Computed values

NiGaO3 in R-3, (100)-oriented surface, film thickness 8.2 Å / PET-OMat-S (machine-learned potential) / E_surf: 1.42 J m⁻²
CsSnSb in P6_3mc, (11-20)-oriented surface, film thickness 6.7 Å / PBEsol / E_surf: 0.26 J m⁻²
La2RhAs2 in P6_3/mmc, (10-10)-oriented surface, film thickness 11.0 Å / PET-MAD-S 1.6 (machine-learned potential) / E_surf: 1.23 J m⁻²
TiNi2Cu in P4/mmm, (110)-oriented surface, film thickness 4.3 Å / MACE-MPA-0 (machine-learned potential) / E_surf: 1.47 J m⁻²